crystal  system  theory  remark  result
In-Ga-Zn oxide (amorphous, 2:1:3 metal atomic ratio)  Ga atom (bonded to 5 O; 2.95 Å from the defect) at interstitial H (charge -1; as H on metal; nearest metals Zn at 1.6 Å, In at 1.9 Å, Zn at 2.4 Å, Zn at 2.5 Å and Ga at 2.9 Å)  r²SCAN  such values missed their lab check; a learned potential made the glass; usually not the lowest form at this charge  ⁷¹Ga QCC (C_Q) 17.5 MHz; EFG asymmetry parameter η 0.17
the gas-phase dissociation YCl2(NMe2)⁺ → YCl(NMe2)⁺ + Cl  -  ωB97M-V//ωB97X-D3(BJ)  not checked against measurements  D(0 K) 3.27 eV